Calculated properties

[HSE06 ΔSCF on r²SCAN geometries] amorphous In-Ga oxide (In:Ga = 1:5), Ga atom (with a share of the trapped electrons; neighbours O at 1.88, 1.89 and 1.96 Å; nearest metal Ga at 2.41 Å; 2.7 Å from the defect) at interstitial H (charge -1; as a hydroxyl; nearest metals Ga at 2.3 Å, Ga at 2.5 Å, Ga at 2.6 Å, Ga at 2.7 Å and Ga at 2.7 Å) (remark: not checked against measurements; a learned potential made the glass; metals trap two of the electrons, and in HSE06 such forms are almost never as stable as charge +1; includes a lasting rearrangement of the glass; without the cell's charged background, about 0.2 eV higher per unit of positive charge): core-level Ga 2p binding-energy shift (relative to its element's mean in the defect-free film) = -0.80 eV